Computed values

Formula & Space group & System & Theory & Remark & Result \\
\hline
Ba2Ca2BiPO & I4mm, no. 107 & - & r²SCAN+rVV10 & - & rms vibrational amplitude of barium along a single axis at T = 0 K 0.042 Å; rms vibrational amplitude of calcium along a single axis at T = 0 K 0.051 Å; rms vibrational amplitude of bismuth along a single axis at T = 0 K 0.034 Å; rms vibrational amplitude of phosphorus along a single axis at T = 0 K 0.057 Å; rms vibrational amplitude of oxygen along a single axis at T = 0 K 0.063 Å \\
V4O7 & P-1 & - & r²SCAN+U & - & mean on-site interatomic force constant (IFC) for V 314 N/m; mean on-site interatomic force constant (IFC) for O 200 N/m \\
Sb2AsS2 & C2/m, no. 12 & - & r²SCAN and r²SCAN+rVV10 & - & electronic contribution to the dielectric constant 14.7; lattice contribution to the static dielectric constant 72.3; index of refraction (n) 3.83; birefringence magnitude 0.441; sub-gap reflectivity R 0.343; electronic polarizability αe 24.0 Å³ per formula unit \\
RuO3 & P6322 & - & r2SCAN & - & a-axis resistivity at room temperature 58 uOhm cm; c-axis resistivity at room temperature 23 uOhm cm \\
NiGeSe3 & C2/m & at 300 K & r²SCAN+rVV10 & - & lattice thermal conductivity κL 7.8 W/(m·K); isotopically pure κph 8.2 W/(m·K); lattice thermal conductivity at a grain size of 100 nm 5.3 W/(m·K); phonon thermal diffusivity Dph 4.7 mm²/s; heat capacity at constant volume (Cv) 1.66 MJ/(m³ K); Cv-weighted anharmonic phonon linewidth as % of frequency 0.91 \\
CsAu3Se2 & P-3m1, no. 164 & - & r²SCAN+rVV10 & - & vibrational Helmholtz free energy at 50 K 15 meV/atom; vibrational Helmholtz free energy at 100 K 4 meV/atom; vibrational Helmholtz free energy at 200 K -33 meV/atom; vibrational Helmholtz free energy at 298 K -82 meV/atom; vibrational Helmholtz free energy at 600 K -275 meV/atom; vibrational Helmholtz free energy at 1000 K -591 meV/atom \\
KAlTe2 & I4/mcm & electrons & r²SCAN+SOC & - & peak τ-scaled power factor σS²/τ at room temperature 7.8 ×10¹⁰ W/(m K² s); peak τ-scaled power factor σS²/τ at 600 K 21 ×10¹⁰ W/(m K² s); peak τ-scaled power factor σS²/τ at 900 K 34 ×10¹⁰ W/(m K² s) \\
NaCrSe2 & R-3m, no. 166 & absolute temperature 600 K & r2SCAN & - & third-order force as a percentage of the second-order force for classical thermal displacements 26; percent of heat-carrying phonon scattering due to four-phonon processes 25; 100 × κC/(κP + κC) 6 \\
beta-GaO(OH) & Pmn21, no. 31 & - & r2SCAN & - & Kurtz–Perry effective second-harmonic generation coefficient dKP 0.75 pm/V; maximum SHG coefficient d for parallel pump and harmonic polarizations 1.09 pm/V; Miller coefficient 0.041 pm/V \\
Cu2HfS3 & P21/m & - & r2SCAN & - & electronic contribution to the dielectric constant 8.85; lattice contribution to the static dielectric constant 7.97; index of refraction (n) 2.98; birefringence magnitude 0.206; sub-gap reflectivity R 0.247; electronic polarizability αe 19.7 Å³ per formula unit \\
MgMoO4 & Cmcm & - & r2SCAN & - & rms vibrational amplitude of magnesium along a single axis at T = 298 K 0.083 Å; rms vibrational amplitude of molybdenum along a single axis at T = 298 K 0.072 Å; rms vibrational amplitude of oxygen along a single axis at T = 298 K 0.094 Å \\
CaAl2Si2 & P-3m1, no. 164 & - & r²SCAN+SOC & The undoped crystal's own electrons and holes change the coefficient by 10 μV/K or more up to 10²⁰ per cm³ at 300 K, up to 10²⁰ at 600 K and up to 10²¹ at 900 K, and the second set's often at heavier doping and lower temperature too. Those values, of which some even have their sign reversed, hang on the overlap, and on giving electrons and holes the same relaxation time. r2SCAN can close a real gap. HSE06 gives these bands no gap & intrinsic thermopower at room temperature -25 μV K⁻¹; intrinsic thermopower at 600 K -35 μV K⁻¹; intrinsic thermopower at 900 K -40 μV K⁻¹ \\